With GGA-PBEsol, we obtain for TiCoCuAl (space group Pmmm) a lowest optical phonon frequency at Γ (imaginary shown as negative) of 92.96 1/cm, an electron-phonon interaction constant lambda of 0.498 and a mean free path le of conduction electrons at 300 K of 3.655 nm.
With r²SCAN, we obtain for PbCd2SeS2 (space group Cm) an effective mass of electrons of 0.57 m_0.
Calculations on Al4NAs2Sb (space group I-4) with SevenNet-l3i5+D3(BJ) (machine-learned potential) yield a shear modulus (VRH average) of 31.42 GPa, an aggregate Young's modulus Y (VRH) of 85.08 GPa, an elastic modulus C11 of 122.7 GPa, an elastic modulus C12 of 79.14 GPa, an elastic modulus C13 of 85.85 GPa and an elastic modulus C33 of 128.8 GPa.
With HSE, we obtain for LaCuAs (space group P-6m2) a calculated energy gap of 0.00 eV.
Calculations on CsC2 (space group I4/mmm) with r²SCAN yield a density of states within about 0.2 eV of the Fermi energy of 0.857 states/eV per atom, a Fermi velocity averaged over the Fermi surface of 2.679 10⁵ m/s, a Drude ħω_p (rms average over x, y and z) of 2.671 eV, an in-plane Drude plasma frequency of 0.523 eV, a ħω_p,c of 4.567 eV and a direction-averaged ρλ of 22.81 10⁻¹⁶ Ω m².
Calculations on SnCdSeTe (space group Pmn2_1) with rVV10 yield a lowest optical phonon frequency at Γ (imaginary shown as negative) of 15.31 1/cm.
Calculations on MgAl5 (space group P-6m2) with MACE-MPA-0 (machine-learned potential) yield an average volume per atom of 17.4 Å³/atom.
Calculations on Y2SiTe (space group P4/mmm) with HSE yield a density of states within about 0.2 eV of the Fermi energy of 0.192 states/eV per atom, a Fermi velocity averaged over the Fermi surface of 5.921 10⁵ m/s, a shear modulus (VRH average) of 38.26 GPa, an aggregate Young's modulus Y (VRH) of 96.83 GPa, an elastic modulus C11 of 108.6 GPa and an elastic modulus C12 of 73.74 GPa.
With rMS-RPBEl, we obtain for InAl3N3Sb (space group Pm) an average volume per atom of 16.7 Å³/atom.
Calculations on BaGaBi (space group P3m1) with HSE12s yield a calculated energy gap of 0.40 eV.
With HSEsol, we obtain for CdPdNiIn (space group F-43m) a calculated energy gap of 0.00 eV.
With OFR2, we obtain for CoNiAl2 (space group P4/mmm) a density of states within about 0.2 eV of the Fermi energy of 0.327 states/eV per atom, a Fermi velocity averaged over the Fermi surface of 6.186 10⁵ m/s, a spin polarization near the Fermi level of 18.99 % and a maximum local spin moment of 0.787 Bohr magnetons.